crystal & space group & system & theory & remark & result \\
\hline
amorphous In-Ga-Zn oxide (In:Ga:Zn = 10:1:1) & - & O atom (bonded to 4 In; 2.97 Å from the defect) at an O vacancy holding one H (charge -1; as H on metal; the missing O was bonded to 2 In and 1 Ga; nearest metals Ga at 2.0 Å, In at 2.7 Å, In at 3.0 Å, In at 3.1 Å and In at 3.4 Å) & LAK on r2SCAN geometries & such values missed their lab check; a learned potential made the glass; it may ionize in a larger cell; metals trap two of the electrons, and in HSE06 such forms are almost never as stable as charge +1; includes a lasting rearrangement of the glass & quadrupole coupling C_Q of ¹⁷O -2.67 MHz \\
reconstructed fluorinated (010) surface of β-Ga$_{2}$O$_{3}$, with F in terminal and bridging sites, following adsorption of 1.5 HF per nm² & - & removal of one surface atom as GaF3(g), periodic surface cell, 1.37 nm² in area & HSE06//r2SCAN+rVV10 & not checked against measurements; a rebuilt layer, which a real surface needn't reach; an upper bound & removal energy (at the easiest site found, with any ligands taken from the surface) 3.06 eV \\
amorphous Ga-Zn oxide (Ga:Zn = 1:2) & - & Ga atom (bonded to 4 O; 3.49 Å from the defect) at interstitial H (charge +1; as a hydroxyl; nearest metals Zn at 2.5 Å, Zn at 2.7 Å, Zn at 2.8 Å, Ga at 2.8 Å and Ga at 3.1 Å) & LAK on r2SCAN geometries & such values missed their lab check; a learned potential made the glass; includes a lasting rearrangement of the glass; the sign means little, as η is near 1 & quadrupole coupling C_Q of ⁷¹Ga -27.2 MHz \\
bare Cu(111) surface & - & reaction C4H9S* + NH3 → BuSH + NH2* at a full inhibitor layer of butanethiol (bound by BuSH → C4H9S* + ½ H2; 6.1 per nm²), supercell area 1.48 nm², p$_{gas}$ = 10 Pa & transition-state theory on r2SCAN+rVV10 & this method missed its lab check on layers' densities and losses; a higher saddle may lie on the way; other bonds change too & log10 of the net rate per site in s⁻¹, ignoring competing reactions (150 °C) -21.7; log10 of the net rate per site in s⁻¹, ignoring competing reactions (250 °C) -16.4; log10 of the net rate per site in s⁻¹, ignoring competing reactions (350 °C) -12.8; log10 of the net rate per site in s⁻¹, ignoring competing reactions (450 °C) -10.4 \\
orthorhombic Hf$_{0.5}$Zr$_{0.5}$O$_{2}$(100)/amorphous SiO$_{2}$ stack & - & Si atom (bonded to 3 O at 1.65 to 1.75 Å and 1 Hf at 2.68 Å; 1.4 Å from the defect's centre; 0.3 Å into the amorphous SiO2 from the interface) at an O vacancy (charge -2; 0.3 Å into the orthorhombic Hf0.5Zr0.5O2 from the interface) in a stack & PBEsol ΔSCF on HSE06 geometries & atoms' shifts narrowly missed their lab check; one small model of the interface; the alloy is an ordered stand-in; the frozen core made Si's shifts 12% too large in test molecules & core-level Si 2p binding-energy shift (relative to the mean line inside the amorphous SiO2 without the defect) -2.76 eV; initial-state part of the Si 2p shift (relative to the mean line inside the amorphous SiO2 without the defect) -1.46 eV; final-state (screening) part of the Si 2p shift (relative to the mean line inside the amorphous SiO2 without the defect) -1.30 eV \\
unmodified TiN (100) surface & - & ordered monolayer of the amine C12H27N (R-NH2 → RNH2*, R = dodecyl), 3.2 molecules/nm², 2 per cell & optB88-vdW on rev-vdW-DF2 geometries & not checked against measurements; noisy by about 0.05 eV & work function of the uncoated surface 3.19 eV \\
homogeneous gas reaction in which SiCl(CH$_{3}$)$_{3}$ and BH$_{3}$ swap ligands to yield SiHCl(CH$_{3}$)$_{2}$ and BH$_{2}$CH$_{3}$ & - & - & ωB97M-V//ωB97X-D3(BJ) & not checked against measurements & activation enthalpy at 298 K (from separated reactants, singlet path) 50.7 kJ/mol \\
Si$_{0.5}$Ge$_{0.5}$ (001) surface, 2×1 reconstruction, no adsorbates & - & reaction SiH3CH3(g) → SiH2CH3* + H* (dissociative adsorption) at the two atoms of one dimer (bare Si and bare Si), slab model with a 2.46 nm² lateral cell & transition-state theory on HSE06-D3(BJ)//r2SCAN+rVV10 & r2SCAN+rVV10 missed its lab check on barriers; one random arrangement of the alloy & log10 of the rate constant of crossing the barrier in s⁻¹ (from the adsorbed state, 800 °C) 11.0; log10 of the rate constant of crossing the barrier in s⁻¹ (from the adsorbed state, 1000 °C) 11.2 \\
amorphous oxide with a metal composition of In:Ga:Zn = 1:1:2 & - & O atom (bonded to 2 In and 2 Zn; 3.96 Å from the defect) at interstitial H (charge +1; as a hydroxyl; nearest metals Zn at 2.2 Å, Zn at 2.4 Å, Zn at 2.5 Å, Ga at 2.5 Å and In at 2.7 Å) & HSE06 on r2SCAN geometries & such values missed their lab check; a learned potential made the glass & quadrupole coupling C_Q of ¹⁷O -2.97 MHz \\
4H-SiC(0001) that is otherwise covered with H & - & reaction SiCl3CH3(g) → SiCl2CH3* + Cl* (dissociative adsorption) at two neighbouring top atoms (bare Si and bare Si), slab model with a 0.98 nm² lateral cell & r2SCAN+rVV10 & not checked against measurements; its electronic state is in doubt & reaction energy (from the separated reactants to the product) -2.57 eV \\
gas-phase dissociation Ta(NtBu)(NEtMe)2⁻ → Ta(NtBu)(NEtMe)⁻ + NEtMe & - & - & ωB97M-V//ωB97X-D3(BJ) & not checked against measurements & dissociation energy at 0 K 3.76 eV \\
TaIrSi & Pnma & structure optimized with r2SCAN, axes chosen so that c > a > b & r2SCAN with spin–orbit coupling & - & mean Fermi velocity 3.13 ×10⁵ m/s \\
wurtzite InN & P63mc & Ta on In's site & HSE & - & distance from the Ta atom to its nearest neighbour, N (charge +2) 1.96 Å; displacement of the Ta atom from the lattice site (charge +2) 0.01 Å \\
polar dissociation of an isolated HNiPr$_{2}$ molecule to CH$_{3}$CHNHCH(CH$_{3}$)$_{2}$⁺ and CH$_{3}$⁻ by electron impact & - & parent molecule: diisopropylamine & CCSD(T)//ωB97X-D3(BJ) & not checked against measurements & thermochemical threshold energy at 0 K 8.50 eV \\
gaseous isobutene & - & C atom (bonded to 3 C), free molecule & HSE06 ΔSCF on r2SCAN+rVV10 geometries & - & core-level C 1s binding energy (from the vacuum level, calibrated to one measured line) 290.78 eV; core-level C 1s binding-energy shift (relative to C bonded to 4 H in gaseous CH4) -0.06 eV \\
gaseous Hf(NCO) & - & name: (isocyanato)hafnium & binary-encounter-Bethe (BEB) theory on Hartree-Fock orbitals with an ωB97M-V threshold & not checked against measurements; its ionization threshold is unsure; Hartree-Fock's electronic state may differ from DFT's & total electron-impact ionization cross section at 50 eV 9.34 Å²; total electron-impact ionization cross section at 70 eV 9.56 Å²; total electron-impact ionization cross section at 100 eV 9.16 Å²; total electron-impact ionization cross section at 200 eV 7.25 Å²; total electron-impact ionization cross section at 500 eV 4.30 Å²; total electron-impact ionization cross section at 1000 eV 2.62 Å² \\
amorphous oxide with a metal composition of In:Ga:Zn = 1:3:6 & - & O vacancy holding one H (charge 0; as H on metal; the missing O was bonded to 1 In and 2 Zn; nearest metals Zn at 1.8 Å, In at 2.2 Å, Zn at 2.5 Å, Zn at 2.8 Å and Zn at 3.0 Å) & HSE06 on r2SCAN geometries & not checked against measurements; a learned potential made the glass; it may ionize in a larger cell; this form is never the stable one in HSE06 & standard deviation of the whole ESR pattern from In, Ga and H hyperfine splittings 22.1 mT; standard deviation of the whole ESR pattern from In, Ga and H hyperfine splittings (without the nucleus that adds most) 14.1 mT; participation ratio of the spin (as a share of a cell of about 150 atoms) 0.059 \\
B substituting for Si at the coincidence interface of tetragonal MoSi2(110) with β-Si3N4(0001) & - & solute occupying an Si site 1.9 Å from the interface plane, one per 0.53 nm², surface cells matched 3:1, rotated by 29.9°, Si$_{3}$N$_{4}$ strained 3.1% and 2.8% & r²SCAN & not checked against measurements; an idealized interface, with no sites tried inside the Si3N4; the solute relaxes over 1 Å off that site & segregation energy from a substitutional site in bulk MoSi2 (negative if bound) -0.44 eV \\
SiI$_{3}$CH$_{2}$CHCH$_{2}$(ads) on NiSi(111) with Ni/Si termination & - & - & detailed balance with unit sticking on optB88-vdW//rev-vdW-DF2 & the same calculation in rev-vdW-DF2 missed its lab check on binding energies & log10 of the desorption rate constant in s⁻¹ (200 °C) -0.6; log10 of the desorption rate constant in s⁻¹ (300 °C) 3.0; log10 of the desorption rate constant in s⁻¹ (400 °C) 5.5 \\
non-crystalline In-Ga oxide of metal composition In:Ga = 2:1 & - & In atom (neighbours O at 2.10, 2.15, 2.16, 2.20, 2.25 and 2.46 Å; nearest metal In at 3.13 Å; 5.1 Å from the defect) at an O vacancy (charge +1; the missing O was bonded to 2 In and 1 Ga; nearest metals In at 1.8 Å, In at 2.1 Å, Ga at 2.6 Å, Ga at 3.2 Å and Ga at 3.4 Å) & r²SCAN & a learned potential made the glass; this form is never the stable one in HSE06 & net s spin on the atom (in its PAW sphere) 0.005 electrons; net p spin on the atom (in its PAW sphere) 0.003 electrons; net d spin on the atom (in its PAW sphere) 0.001 electrons \\
coherently strained Al$_{0.25}$Ga$_{0.75}$N on GaN(0001) & - & Ga atom (bonded to 4 N at 1.95 to 1.97 Å; 3.4 Å from the defect's centre; 6.1 Å into the Al0.25Ga0.75N from the interface at the N face (000-1) of GaN) at interstitial H (charge +1; 4.9 Å into the Al0.25Ga0.75N from the interface at the N face (000-1) of GaN) in a stack & HSE06 ΔSCF & atoms' shifts narrowly missed their lab check; one small model of the interface; the alloy is an ordered stand-in & core-level Ga 2p binding-energy shift (relative to the same atom without the defect) 0.38 eV \\
gas-phase dissociation W(CO)4(NCMe) → W(CO)3(NCMe) + CO & - & NCMe: acetonitrile & ωB97M-V//ωB97X-D3(BJ) & not checked against measurements & bond dissociation energy at 0 K 1.75 eV \\
disilicon dinitride oxide & Cmc2$_{1}$ & Si vacancy (VSi), total spin moment of 1 μB in the -1 charge state and 0 μB in the -2 charge state, with a metastable structure in the -1 charge state & DD-r2SCAN & one charge is never the lowest (negative U); such values missed their lab check & relaxation energy (charge -1, from the geometry of charge -2) 1.17 eV; Huang Rhys factor (charge -1, from the geometry of charge -2) 17; effective phonon energy (charge -1, along the -1/-2 configuration coordinate) 62 meV; relaxation energy (charge -2, from the geometry of charge -1) 1.22 eV; Huang Rhys factor (charge -2, from the geometry of charge -1) 17; effective phonon energy (charge -2, along the -1/-2 configuration coordinate) 66 meV \\
Si(100)-(2×1):H surface (one H per dimer atom) after substitution of F for H at 5.1 sites/nm² & - & recoil ejection of SiF from the surface, single trajectory, recoil energy 8.61 eV, whole SiF group kicked along the outward surface normal, 3 Si–Si bonds to the surface, group's Si atom 1.52 Å below the topmost atom, 1.18 nm² cell, 0 K & r2SCAN molecular dynamics & - & rise of the SiF (at 8.8 fs) 0.51 Å; rise of the SiF (at 19.3 fs) 1.06 Å; rise of the SiF (at 29.8 fs) 1.50 Å; rise of the SiF (at 44.8 fs) 2.03 Å; rise of the SiF (at 61.3 fs) 2.54 Å; rise of the SiF (at 79.3 fs) 3.03 Å \\